Simulation summary

Within HSE06-D3(BJ)//r2SCAN+rVV10, the reaction O-H* + MoO2Cl2 → O-MoO2Cl* + HCl at a full inhibitor layer of ethanol (bound by EtOH + OH* → C2H5O* + H2O; 5.9 per nm²) on amorphous HfO<sub>2</sub> with 6.7 OH per 100 Å² of surface (1.19 nm² cell) (remark: not checked against measurements; a surface atom is drawn up, over an unknown barrier; from a constrained structure, not a true saddle; one patch of a glass that a learned potential made; the true top may be higher) is found to have a transition-state energy (relative to the separated reactants) of 0.39 eV, an activation barrier (from the adsorbed state) of 1.12 eV and a shift of the transition-state energy by the inhibitor (inhibited less uninhibited surface, each at its best site) of 1.54 eV.
Within r2SCAN on r2SCAN+rVV10 geometries, a surface Co atom (bonded to 7 Si, and to S of the adsorbate; 0.5 Å below the adsorbate-free surface's top heavy atom) beside intact adsorbed thiophene on clean Si-Co-Si trilayer-terminated CoSi<sub>2</sub>(111) (coverage 0.91 per nm²) is found to have a Bader charge of Co (ground state) of -0.86 e and a Bader charge of Co (with the core hole, counting its charge) of -0.63 e.
Nickel at an interstitial site in rhombohedral AlF<sub>3</sub> was studied in DFT-HSE06 (remark: a lower state may be missing; this method missed its lab check on levels), where its zero phonon line (electron capture at charge +2) equals 5.63 eV, its relaxation energy (electron capture at charge +2) equals 2.00 eV, its mean phonon energy (electron capture at charge +2) equals 60 meV, its lower bound on the Huang Rhys factor (electron capture at charge +2) equals 33.1, its classical barrier to nonradiative capture (electron capture at charge +2) equals 1.64 eV and its emission peak if radiative (electron capture at charge +2) equals 3.62 eV.
Within r2SCAN+rVV10, the removal of one surface atom as Ge(g) on Ge(100) slab with O surface coverage of 9.4 atoms per square nanometre, built from the bare p(2×2) surface with buckled dimers (1.28 nm² cell) (remark: not checked against measurements; a rebuilt layer, which a real surface needn't reach; an upper bound) is found to have a removal energy (at the easiest site found, with any ligands taken from the surface) of 4.92 eV.
Within DFT-PBEsol, rutile TiO2 with 3 Te for Ti in 8 formula units (one quasi-random cell, stress-free, space group C2) (remark: not checked against measurements) is found to have a lowest zone-center optical phonon (24-atom cell, no LO-TO splitting) of 79 cm-1 and a highest zone-center optical phonon (24-atom cell, no LO-TO splitting) of 767 cm-1.
the reaction Ti(CH3CH(CH3)O)4(g) + 2/3 Si3H8(g) → TiSi2(s) + 4 CH3C(CH3)O(g) + 14/3 H2(g) was studied in ωB97M(2) with measured sublimation enthalpies and rev-vdW-DF2's formation energy of the solid (remark: the same calculation in ωB97M-V missed its lab check), where its reaction enthalpy at 298 K equals 4.15 eV.
An unsupported (100) film with a thickness of 2.9 nm, made of CuAl<sub>2</sub> (I4/mcm) (29 atomic layers, both faces Al-terminated and cut 1.09 Å above the next Al layer) was studied in DFT-r2SCAN (remark: this method missed its lab check on elements' work functions), where its work function equals 4.53 eV.
The reaction GeH4(g) + H* → GeH3* + H2(g) (exchange with a surface group; the molecule's Ge atom gives one of its own H atoms to the leaving group, and takes the surface's) at a surface Si atom on H-covered Si(110) (1.25 nm² cell) was studied in r2SCAN+rVV10, where its zero-point correction to the activation barrier (from the adsorbed state) equals -0.12 eV, its zero-point correction to the transition-state energy (relative to the separated reactants) equals -0.09 eV, its zero-point correction to the adsorption energy before reaction equals 0.03 eV and its zero-point correction to the reaction energy (from the separated reactants to the separated products) equals -0.10 eV.
Within rev-vdW-DF2, Al2Cl6 adsorbed on bare Cu(111) (coverage 1.14 per nm², intact) (remark: the same calculation in r2SCAN+rVV10 missed its lab check; partly dissociated, with a bond stretched by over 18%; at best metastable, as a reacted form is lower in r2SCAN+rVV10) is found to have an adsorption energy (negative if bound) of -1.37 eV.
Within DFT-r2SCAN, an O atom (bonded to 1 Ga and 2 Zn; 3.16 Å from the defect) at an O vacancy holding one H (charge +1; as H on metal; the missing O was bonded to 3 Ga; nearest metals Ga at 1.8 Å, Ga at 2.0 Å, Ga at 2.3 Å, Zn at 3.2 Å and Ga at 3.3 Å) in a-GaZnO (Ga:Zn = 2:1) (remark: not checked against measurements; a learned potential made the glass; without the cell's charged background, about 0.2 eV higher per unit of positive charge; with the core hole its sign may differ) is found to have an initial-state O 1s binding-energy shift (relative to its element's mean in the defect-free film) of -0.58 eV and an initial-state O 1s binding-energy shift (relative to the same atom without the defect) of 0.03 eV.
an extra Ga atom at an interstitial site inside free-standing monolayer GaSe was studied in DFT-HSE06 (remark: the same atoms are lower as another defect; not checked against measurements), where its binding energy of the free neutral atom to the sheet (positive if bound) equals -0.17 eV.
Within transition-state theory on r2SCAN+rVV10, the reaction [C2H5O]* + MoCl5 → Cl* + [C2H5O]MoCl4 at a full inhibitor layer of ethanol (bound by EtOH → C2H5O* + ½ H2; 6.7 per nm²) on clean (110) surface of tungsten (1.48 nm² cell, gas at 10 Pa) (remark: not checked against measurements; a lower path may exist; each molecule is taken to wait as the bound ion; from a constrained structure, not a true saddle; with estimated vibrations) is found to have a log10 of the reaction probability per collision (400 °C) of -0.2.